First-principles data

Compound & Symmetry & Functional & Result \\
\hline
O15 P5 V1 & P2$_{1}$/m, No. 11 & HSE06 & calculated band gap 1.72 eV \\
Ag2 Rb1 Sc3 Te6 & C2/m, No. 12 & r2SCAN+rVV10 & Rb-site V$_{zz}$ -3.08 ×10²¹ V/m²; η$_{Q}$(Rb) 0.44; magnitude of C$_{Q}$(Rb) 9.93 MHz; highest zero-field quadrupole resonance frequency of the Rb nuclei 5.12 MHz; Ag-site V$_{zz}$ -3.33 ×10²¹ V/m²; η$_{Q}$(Ag) 0.08 \\
Li3 N4 O12 Rb1 & R32, No. 155 & r2SCAN shifted to the HSE06 gap & energy at which direct absorption first reaches 1 per micrometre 5.38 eV; calculated onset energy in excess of the band gap E$_{g}$ 0.65 eV; energy at which direct absorption first reaches 10 per micrometre 6.32 eV; α$_{direct}$ at λ = 589 nm 0.00 per μm; photovoltaic efficiency limit of a 0.5 μm film from direct optical transitions 0.0 % \\
ordered Cd$_{0.8}$Zn$_{0.2}$O & I4, No. 79 & r2SCAN & density-of-states mass of conduction electrons 0.15 m_0; 300 K effective density of conduction-band states N$_{C}$ 1.5e+18 per cm³; hole effective mass m$_{p}$* 1.1 m_0; effective hole mass for density of states calculations 4.5 m_0; effective DOS N$_{v}$ (T = 300 K) 2.4e+20 per cm³; energy offset between the first and second valence bands 0.02 eV \\
Ca3 O8 Ta2 & C2/c, No. 15 & r2SCAN & average net Bader charge per Ca atom 1.61 e; average net Bader charge per Ta atom 2.98 e; average net Bader charge per O atom -1.35 e \\
C1 F4 & C2/c, No. 15 & r2SCAN+rVV10 & E$_{form}$ -2.04 eV per atom \\
Ag1 Mg2 Rh1 & Fm-3m, No. 225 & r2SCAN & absorption cross section per particle volume (C$_{abs}$/V) for a small sphere immersed in water, 400 to 700 nm 25 μm²/μm³; absorption cross section per particle volume (C$_{abs}$/V) for a small sphere immersed in water, 700 to 1350 nm 4.9 μm²/μm³ \\
F4 H3 Tl1 & R-3c, No. 167 & r2SCAN & average net Bader charge per Tl atom 0.93 e; average net Bader charge per H atom 0.75 e; average net Bader charge per F atom -0.79 e \\
Al1 B1 Cs1 H1 O9 P2 & P2$_{1}$/c, No. 14 & r2SCAN & d$_{NN}$(H–O) 0.96 Å; d$_{NN}$(B–O) 1.45 Å; d$_{NN}$(P–O) 1.51 Å; d$_{NN}$(Al–O) 1.84 Å; d$_{NN}$(Cs–O) 3.07 Å \\
Fe5 Mo1 & F-43m, No. 216 & r2SCAN & Mo-site V$_{zz}$ 0.00 ×10²¹ V/m² \\
PdAg4Au5 & P4/mmm & r2SCAN & interband imaginary permittivity ε″ at 0.5 eV 41; interband imaginary permittivity ε″ at 0.75 eV 26; interband imaginary permittivity ε″ at 1 eV 13; interband imaginary permittivity ε″ at 1.25 eV 11; interband imaginary permittivity ε″ at 1.5 eV 8.4; interband imaginary permittivity ε″ at 2 eV 6.9 \\
Ga8 Pd2 Pt1 & C2/m, No. 12 & r2SCAN & palladium 4d density of states at the Fermi energy per eV per palladium atom 0.15; platinum 5d density of states at the Fermi energy per eV per platinum atom 0.13; gallium 4s density of states at the Fermi energy per eV per gallium atom 0.060; gallium 4p density of states at the Fermi energy per eV per gallium atom 0.18 \\
K2CaInSb2 & Ibam & r2SCAN+rVV10 & calcium 3d density of states at the Fermi energy per eV per calcium atom 0.13; indium 5s density of states at the Fermi energy per eV per indium atom 0.37; indium 5p density of states at the Fermi energy per eV per indium atom 0.067; antimony 5s density of states at the Fermi energy per eV per antimony atom 0.020; antimony 5p density of states at the Fermi energy per eV per antimony atom 0.25 \\
La3 Pd1 Pt1 Rh1 Sn3 & P-6, No. 174 & r2SCAN & reflectivity for light of wavelength 450 nm 46 %; reflectivity for light of wavelength 550 nm 49 %; reflectivity for light of wavelength 633 nm 52 %; reflectivity for light of wavelength 650 nm 54 % \\
C$_{10}$H$_{13}$CuN$_{3}$O$_{7}$ & P-1, No. 2 & r2SCAN+rVV10 & magnetic moment 0.03 μB per atom \\
Fe1 O8 Rb1 Se2 & P321, No. 150 & r2SCAN+U & effective DOS N$_{v}$ (T = 300 K) 2.5e+20 per cm³; splitting between the top valence band and the next same-spin band 0.00 eV; ΔE to VB top of opposite spin 0.03 eV \\
Na3Ca2PaS6 & C2/m & r2SCAN & density-of-states mass of conduction electrons 21 m_0; 300 K effective density of conduction-band states N$_{C}$ 2.4e+21 per cm³; E$_{CB2}$ − E$_{CB1}$ 0.14 eV; hole effective mass m$_{p}$* 2.6 m_0; effective hole mass for density of states calculations 6.3 m_0; effective DOS N$_{v}$ (T = 300 K) 4e+20 per cm³ \\
In1 Y2 Zn7 & P-4m2, No. 115 & r2SCAN & ρλ along the worst axis 13.7 ×10⁻¹⁶ Ω m² \\
Ga2 S2 Te2 Zn1 & C2, No. 5 & r2SCAN+rVV10 & average net Bader charge per Zn atom 0.77 e; average net Bader charge per Ga atom 0.99 e; average net Bader charge per Te atom -0.47 e; average net Bader charge per S atom -0.92 e \\
TiP2S6 & R3 & r2SCAN+rVV10 & effective mass of holes in the a–b plane 1.1 m_0; hole effective mass along c 7.6 m_0 \\
MnPdO4 & C2/m & r2SCAN+U+rVV10 & intralayer electron effective mass 0.87 m_0; density-of-states mass of conduction electrons 2.8 m_0; 300 K effective density of conduction-band states N$_{C}$ 1.2e+20 per cm³; energy separation to the next conduction band of the same spin 0.25 eV; hole effective mass m$_{p}$* 2.6 m_0; effective hole mass in the layer plane 2.9 m_0 \\
B4 Gd1 Mo1 & Pbam, No. 55 & r2SCAN & E$_{hull}$ 0.0 meV/atom; crystal binding energy relative to isolated atoms 6.37 eV per atom; calculated density 7.65 g/cc \\
Cs1 O3 P1 & Pnma, No. 62 & r2SCAN+SOC & valence-band spin splitting 0.00 meV; spin-splitting parameter α of the valence band 0.00 eV Å; conduction-band spin splitting 0.00 meV; conduction band spin splitting parameter α$_{c}$ 0.00 eV Å \\
Dy2 Pb1 Pd2 & P4/mbm, No. 127 & r2SCAN & DOS at E$_{F}$ with SOC 0.52 per eV per atom \\